DFT results

When interstitial La in amorphous Ti<sub>37</sub>Al<sub>27</sub>C<sub>36</sub> (inserted into the largest voids, then relaxed, average over sites) is calculated with PBEsol on r2SCAN geometries (remark: not checked against measurements; a learned potential made the glass), the solution energy relative to bulk La is 0.20 eV.
When Pd<sub>Al</sub> in ordered In<sub>0.5</sub>Al<sub>0.5</sub>P [P-4m2] is calculated with DD-RSH-CAM, the Pd–P nearest-neighbour bond length for charge -2 is 2.40 Å and the Δr(Pd) from the lattice site, q = -2 is 0.01 Å.
We ran r2SCAN+rVV10 on SiH2Cl2 adsorbed on hydroxylated MgO(111), with 13.1 bridging OH per nm² (coverage 1.09 per nm², intact) (remark: at best metastable, as a reacted form is lower in r2SCAN+rVV10; a bond of the surface opens) and found that its sum of the net atomic Bader charges over the adsorbate is 0.02 e and its adsorption-induced vacuum level shift is 2.76 eV.
We ran transition-state theory with Eckart tunneling on ωB97M-V//ωB97X-D3(BJ) on the gas-phase reaction WO(OH)₂F₂ + H₂O → WO(OH)₃F + HF (remark: this method missed its lab check on rates) and found that its log10(k<sub>∞</sub>/cm³ molecule⁻¹ s⁻¹) at 100 °C is -14.9, its log10(k<sub>∞</sub>/cm³ molecule⁻¹ s⁻¹) at 200 °C is -14.8, its log10(k<sub>∞</sub>/cm³ molecule⁻¹ s⁻¹) at 300 °C is -14.7 and its log10(k<sub>∞</sub>/cm³ molecule⁻¹ s⁻¹) at 400 °C is -14.6.